Simulation summary

[LAK on r2SCAN geometries] amorphous In-Ga-Zn oxide (In:Ga:Zn = 2:1:3), O atom (neighbours Ga at 1.90 Å (which has 4 O), Zn at 2.04 Å (4 O), Zn at 2.19 Å (4 O), In at 2.21 Å (5 O); 2.19 Å from the defect) at an O vacancy (charge 0; the missing O was bonded to 3 In and 1 Zn; nearest metals In at 2.2 Å, In at 2.3 Å, Zn at 2.4 Å, Zn at 3.2 Å and Zn at 3.2 Å) (remark: such values missed their lab check; a learned potential made the glass; it may ionize in a larger cell; includes a lasting rearrangement of the glass): ¹⁷O C_Q = -2.31 MHz, asymmetry parameter of the nuclear quadrupole interaction = 0.73